Calculated properties

Compound & Symmetry & System & Method & Result \\
\hline
Ta2WSi2 & P4/mbm & - & DFT-PBEsol & N(E) within ~0.4 eV of EF 0.555 states/eV per atom \\
Mn2Fe5Ni7 & P4/mmm, No. 123 & Ag dopant on a Ni site (AgNi) (site 2 of 4), dopant: Ag, 7.14% & TM & N(E) within ~0.4 eV of EF 0.899 states/eV per atom; spin polarization near the Fermi level 0.10 %; net magnetic moment of the simulation cell (spin only) 40.62 Bohr magnetons; highest spin magnetic moment among all atomic sites 2.685 Bohr magnetons \\
Pt4AuSn & P21/m & - & r2SCAN+SOC & N(E) within ~0.4 eV of EF 0.508 states/eV per atom \\
AgGaAl5 & P4/mmm, No. 123 & Cd dopant on a Ga site (CdGa), 1 in every 4 substituted & DFT (r2SCAN) & N(E) within ~0.4 eV of EF 0.379 states/eV per atom \\
YIr4Ge6 & I-42m, No. 121 & neutral Y self-interstitial (Y_i), calculated in a cell of 33 atoms & DFT-PBEsol & N(E) within ~0.4 eV of EF 0.371 states/eV per atom \\
Sc5Ag4Al & P4/mmm & neutral Sc-on-Ag antisite (14-fold site), 40-atom cell & BEEF-vdW & N(E) within ~0.4 eV of EF 1.089 states/eV per atom \\
YCuSi & P-6m2, No. 187 & neutral Si monovacancy (VSi), calculated in a cell of 36 atoms & hybrid DFT (HSE06) & N(E) within ~0.4 eV of EF 0.436 states/eV per atom \\
Hf2Ta2V3C7 & R-3m, No. 166 & Zr dopant on a Hf site (Zr_Hf), dopant: Zr, 16.7% & TM & N(E) within ~0.4 eV of EF 0.421 states/eV per atom \\
Y2BiTe & R-3m & Se substituting for Te, 1 in 7 & DFT (r2SCAN) & N(E) within ~0.4 eV of EF 0.413 states/eV per atom \\
Ca2Ru3CoB4 & P-4m2, No. 115 & C dopant on a B site (CB) (next to 4 Ru), 1 in every 16 substituted & optB88-vdW & N(E) within ~0.4 eV of EF 0.449 states/eV per atom \\
osbornite (TiN) & - & Ce dopant on a Ti site (CeTi), 1 in every 16 substituted & PBEsol+U+SOC & N(E) within ~0.4 eV of EF 0.416 states/eV per atom \\
La2Pt4CuSi3 & C222, No. 21 & As dopant on a Si site (AsSi) (5-fold site), 1 in every 9 substituted & DFT-PBEsol & N(E) within ~0.4 eV of EF 0.513 states/eV per atom \\
Hf2CoNi3Si4 & P-4m2, No. 115 & - & rVV10 & N(E) within ~0.4 eV of EF 0.590 states/eV per atom; spin polarization near the Fermi level 1.59 %; highest spin magnetic moment among all atomic sites 0.535 Bohr magnetons \\
Hf4S5Te3 & Pm & Sb substituting for Te (site 3 of 3), 1 in 6 & r2SCAN+D3(BJ) & N(E) within ~0.4 eV of EF 0.150 states/eV per atom \\
Fe3Co4Si & I4/mmm, No. 139 & neutral Fe monovacancy (VFe) (8-fold site), calculated in a cell of 32 atoms & DFT (r2SCAN) & N(E) within ~0.4 eV of EF 0.302 states/eV per atom; spin polarization near the Fermi level 9.72 %; net magnetic moment of the simulation cell (spin only) 56.05 Bohr magnetons; highest spin magnetic moment among all atomic sites 3.090 Bohr magnetons \\
MgLaSn & P-62m & Zr substituting for La, 1 in 9 & hybrid DFT (HSE06) & N(E) within ~0.4 eV of EF 0.642 states/eV per atom \\